Simulation summary

F6 Hg1 Na1 Rb2 (I4/mmm, no. 139)
functional: r2SCAN
CBM effective mass: 2.30 m_0

Ag1 Pd2 Se3 (P-3m1, no. 164)
functional: r2SCAN
CIELAB lightness L*: 78
a* coordinate in CIELAB color space: 1
CIE b*: 2
colour coordinate C* (CIELAB): 2

Cl6 Cs1 H1 Os1 (P-1, no. 2)
functional: r2SCAN+rVV10
cell volume per atom: 24.6 Å³/atom

Ba2HgO2At2 (C2/m)
functional: r2SCAN+rVV10
EFG V_zz (Ba): 9.93 ×10²¹ V/m²
EFG asymmetry (Ba): 0.86
size of the Ba NMR quadrupolar coupling C_Q: 56.7 MHz
highest nuclear quadrupole resonance frequency of barium: 31.7 MHz
EFG V_zz (O): 12.8 ×10²¹ V/m²
EFG asymmetry (O): 0.01

Au5 Mn3 (P4/mmm, no. 123)
functional: r2SCAN
average atomic basin volume of manganese from Bader analysis: 11.1 Å3
average atomic basin volume of gold from Bader analysis: 20.0 Å3

S8 Zr5 (C2/m, no. 12)
functional: HSE06
theoretical bandgap: 0.00 eV

MnFe2Ru (F-43m)
functional: r2SCAN
CIELAB lightness L*: 84
a* coordinate in CIELAB color space: 0.00
CIE b*: 4
colour coordinate C* (CIELAB): 4

boric oxide (R-3c, no. 167)
functional: r2SCAN+rVV10
energy above the ground-state hull: 49 meV atom⁻¹
cohesion energy: 6.76 eV per atom
calculated density: 2.40 g cm⁻³
experimental value: B2O3 (amorphous, vitreous): density = 1.844 g/cm³ (298 K); B2O3 (phase not stated): cohesive energy = 6.18 eV per atom

Ni6Cu5Si (Cmmm)
functional: r2SCAN
EFG V_zz (Si): -0.47 ×10²¹ V/m²
EFG asymmetry (Si): 0.76

Ba2 O6 Ru1 Th1 (C2/m, no. 12)
functional: r2SCAN
VB1–VB2 splitting in the spin channel of the VBM: 0.59 eV

NiGe14Si17 (Pm)
functional: r2SCAN
average Bader charge of Ni: -0.51 e
average Bader charge of Ge: -0.19 e
average Bader charge of Si: 0.19 e

P1 S2 Sn1 Y4 (P2/m, no. 10)
functional: r2SCAN
EFG V_zz (Sn): 3.13 ×10²¹ V/m²
EFG asymmetry (Sn): 0.14
EFG V_zz (P): 1.12 ×10²¹ V/m²
EFG asymmetry (P): 0.40

Ag2 Zn3 (C2/m, no. 12)
functional: r2SCAN
elastic shear modulus: 26.4 GPa
elastic modulus: 72.9 GPa
Poisson's coefficient ν: 0.38
calculated density: 8.99 g cm⁻³
K: 104 GPa
universal elastic anisotropy index: 13

SrCr2P2 (I4/mmm)
functional: r2SCAN
elastic constant C11: 127 GPa
elastic constant C12: 29.3 GPa
elastic constant C13: 45.4 GPa
elastic constant C33: 90.5 GPa
elastic constant C44: 38.8 GPa
elastic constant C66: 44.3 GPa

Sr2(C2HO4)2(C2O4)·2H2O (P21/c, no. 14)
functional: r2SCAN+rVV10
theoretical direct gap E_g^dir: 3.37 eV

O4 Pr1 Sb1 (P21/c, no. 14)
functional: HSE06
remark: 4f levels left out
theoretical direct gap E_g^dir: 4.12 eV
theoretical band gap including spin-orbit coupling: 4.08 eV
theoretical minimum direct band gap with spin-orbit coupling: 4.11 eV

C1 P3 S3 Sc8 (R-3m, no. 166)
functional: r2SCAN
average atomic basin volume of scandium from Bader analysis: 12.3 Å3
average atomic basin volume of carbon from Bader analysis: 18.9 Å3
average atomic basin volume of phosphorus from Bader analysis: 28.2 Å3
average atomic basin volume of sulfur from Bader analysis: 26.3 Å3

Au1 Sc3 Zn8 (R3m, no. 160)
functional: r2SCAN
DOS at the Fermi level (SOC included): 0.45 per eV per atom

I6 In1 Na1 Tl2 (R3, no. 146)
functional: r2SCAN+rVV10
energy above the ground-state hull: 52 meV atom⁻¹
cohesion energy: 2.51 eV per atom
calculated density: 5.46 g cm⁻³
ΔH_f (incl. SOC): -0.745 eV per atom

Ni3 Rh1 (C2/m, no. 12)
functional: r2SCAN
R at λ = 450 nm: 71 %
R at λ = 550 nm: 69 %
R at λ = 633 nm: 70 %
R at λ = 650 nm: 70 %

Cr1 Pd9 V2 (P4/mmm, no. 123)
functional: r2SCAN
elastic constant C11: 228 GPa
elastic constant C12: 151 GPa
elastic constant C13: 146 GPa
elastic constant C33: 227 GPa
elastic constant C44: 102 GPa
elastic constant C66: 109 GPa

O11 P3 V2 (P-1, no. 2)
functional: r2SCAN+U
net magnetic moment μ: 0.19 μ_B/atom

NbRu4Ga3 (Pmmm)
functional: r2SCAN
real part of the dielectric function at 633 nm: 15
imaginary part of the dielectric function at 633 nm: 21

Pd1 Pt1 Ta2 (Cmmm, no. 65)
functional: r2SCAN
E_form: -0.49 eV per atom

O8 Ru1 Sn1 Sr4 (P4/mmm, no. 123)
functional: r2SCAN
cell volume per atom: 14.3 Å³/atom

Hf6 In2 N1 (Fm-3m, no. 225)
functional: r2SCAN
PDOS(E_F) of hafnium 5d orbitals per eV per atom of Hf: 1.33
PDOS(E_F) of indium 5s orbitals per eV per atom of In: 0.004
PDOS(E_F) of indium 5p orbitals per eV per atom of In: 0.14
PDOS(E_F) of nitrogen 2p orbitals per eV per atom of N: 0.21

K3Th2NpN6 (C2/m), 237Np Mössbauer spectrum
functional: r2SCAN
Np IS vs. NpAl2: -62 mm/s
Np Mössbauer quadrupole coupling constant e²qQ: 130.94 mm/s
EFG V_zz (Np): 66.9 ×10²¹ V/m²
EFG asymmetry (Np): 0.01

Ir1 Mo2 Pt1 (Pmm2, no. 25)
functional: r2SCAN
wavelength at the reflectance minimum: 690 nm
reflectivity at the dip: 55 %

Mg1 Ru2 Si1 (Fm-3m, no. 225)
functional: r2SCAN
CIELAB lightness L*: 61
a* coordinate in CIELAB color space: 17
CIE b*: -13
colour coordinate C* (CIELAB): 21

Ba3Zn2Ga4 (P-6m2)
functional: r2SCAN
average Bader charge of Ba: 1.21 e
average Bader charge of Zn: -0.52 e
average Bader charge of Ga: -0.65 e

As4 Co1 La2 Ni3 (P-4m2, no. 115)
functional: r2SCAN
resistivity–mean free path product along the worst axis: 45.4 ×10⁻¹⁶ Ω m²
transport spin polarization: 30 %

Au1 Mg2 Pd3 (Cmmm, no. 65)
functional: r2SCAN
average Bader charge of Mg: 1.60 e
average Bader charge of Pd: -0.85 e
average Bader charge of Au: -0.66 e